| compound | symmetry | case | method | remark | result |
|---|---|---|---|---|---|
| Ga₄Zn₄Y₃ | C2/m | neutral interstitial O atom, 33-atom cell, from the pure elements | SOGGA | doubtful: it includes the strain energy of another functional's geometry | energy of formation -3.54 eV |
| AgFeKF₆ | C2 | (100) face, 11.8 Å film | HSE | - | CBM depth below vacuum 6.41 eV |
| Mg6ZnGa | Fmmm | Au substituting for Mg (next to 2 Ga, 8 Mg and 2 Zn), 1 in 24 | HSE | - | substitution energy -0.89 eV |
| GaZn₃Cu | Cmcm | (100) face, 4.3 Å film | HSE | - | work function φ 4.48 eV |
| Ni₂HfSi₂ | I4/mmm | - | HSE12 | - | DOS within ~0.4 eV of EF 0.320 states/eV per atom |
| Sc4IrPt2Zn | R-3m | neutral Sc-on-Pt antisite, 32-atom cell, from the pure elements | DFT-LDA | doubtful: it includes the strain energy of another functional's geometry | energy of formation 2.76 eV |
| Ga3BP4 | Amm2 | neutral P interstitial, 32-atom cell, from the pure elements | DFT-LDA | doubtful: it includes the strain energy of another functional's geometry | energy of formation 0.72 eV |
| SnPdTi₆ | Pm3̄ | Zr dopant on a Ti site, 1 in 24 | r²SCAN | - | unit-cell edge length a 5.151 Å; ⟨dNN⟩ (dopant site, 14-fold coordination) 3.034 Å; atomic volume change ΔΩ/Ω0 1.172 % |